Computed values

YSc3HfZrO10 (Cm, No. 8)
functional: r2SCAN
hole eff. mass (directional harmonic avg.): 1.765 m0
Y4HfZrO10–Sc4HfZrO10 mixing energy (Amm2 endmembers as reference): 15.46 meV per atom

ScInSiGeO7 (P1, No. 1)
functional: r2SCAN
hole eff. mass (directional harmonic avg.): 2.168 m0

Pb2SO, sheet
functional: PBEsol
hole eff. mass (directional harmonic avg.): 0.445 m0

MgZn4O5 (Cm, No. 8)
functional: PBEsol
hole eff. mass (directional harmonic avg.): 0.560 m0